Calculated properties

r²SCAN predicts that MgBeZn<sub>2</sub>Se<sub>4</sub> in Ama2, no. 40 has a volume of 22.0 Å³ per atom.
HSE06+D3(BJ) predicts that Zr<sub>2</sub>S<sub>3</sub>Se in Fmm2, no. 42 has a volume of 17.9 Å³ per atom.
GGA-PBEsol predicts that Cs<sub>2</sub>CuIrBr<sub>6</sub> in Fm-3m, no. 225 has a volume of 27.4 Å³ per atom.
PET-OMat-S (machine-learned potential) gives HfNi<sub>3</sub>Si<sub>4</sub> in Pm, no. 6 (-4.5% biaxial strain in the (010) plane) a volume of 13.4 Å³ per atom.